DFT results

[DFT-PBE] CsHg₂ (Fd-3m), neutral Cs vacancy (V_Cs), 24-atom cell (remark: doubtful): electronic DOS in a window of about ±0.4 eV centered on the Fermi energy = 0.636 states/eV per atom
[DFT-PBEsol] Ca₃Au₃PSb₂ (P-6), S substitutional on Sb (S_Sb) (next to 6 Au and 3 Ca), 16.7% S: electronic DOS in a window of about ±0.4 eV centered on the Fermi energy = 0.158 states/eV per atom
[r2SCAN+D3(BJ)] SnPt₃S₂Se₆ (P3m1): electronic DOS in a window of about ±0.4 eV centered on the Fermi energy = 0.117 states/eV per atom
[SCAN] LiIn (Pm-3m): electronic DOS in a window of about ±0.4 eV centered on the Fermi energy = 0.286 states/eV per atom
[DFT-PBEsol] Nb5CN4 (I4/m), neutral Nb vacancy (next to 1 C and 5 N), 30-atom cell: electronic DOS in a window of about ±0.4 eV centered on the Fermi energy = 0.345 states/eV per atom
[DFT (LDA)] Cu₂As (P4/nmm): electronic DOS in a window of about ±0.4 eV centered on the Fermi energy = 0.322 states/eV per atom
[DFT-r2SCAN] HfZr3N4 (Pm-3m), C substituting for N (next to 6 Zr), 1 in 32: electronic DOS in a window of about ±0.4 eV centered on the Fermi energy = 0.326 states/eV per atom
[vdW-DF-cx] WAl₄ (P1) (remark: doubtful): electronic DOS in a window of about ±0.4 eV centered on the Fermi energy = 0.285 states/eV per atom